Computed values

TiRh₄Zn₂Ge (P4/mmm), +2% biaxial strain in the (001) plane by DFT-r2SCAN => computed band gap 0.00 eV
Pd₄Cu₃Ge (I4/mmm), +1.2% biaxial strain in the (001) plane by DFT-r2SCAN => computed band gap 0.00 eV
NiGaSe2 (Pmm2) by PBEsol+DMFT => computed band gap 0.34 eV
MoO₃ (Cmcm) by DFT-HSE06 => computed band gap 1.07 eV [observed: MoO3 (α, orthorhombic): band gap = 3.0 eV (bulk, approximate value)]
InSH (Pm), +2% uniaxial strain along [001], other dimensions held by r2SCAN+D4 => computed band gap 1.95 eV
β-TaNO (P21/c), at 20 GPa by LMBJ => computed band gap 3.14 eV [observed: TaNO (P21/c) at ambient pressure: band gap = 2.29 eV]
TiVMn₂S₈ (P1) by r2SCAN+rVV10 (remark: doubtful: the gap is so narrow that the bands may be crossed or inverted) => computed band gap 0.08 eV
Ca₂IrZnO₆ (C2/m) by DFT-HSE06 => computed band gap 1.35 eV
ordered Sn₀.₅Si₄.₅C (P3m1) by DFT-HSE06 => computed band gap 0.00 eV
DyCuOSe (P4/nmm), -0.75% biaxial strain in the (100) plane by mBEEF => computed band gap 0.00 eV
Cs₂AgSbF₆ (Fm-3m) by TASK => computed band gap 3.75 eV
CdI₃ (C2) by M06-SX => computed band gap 3.18 eV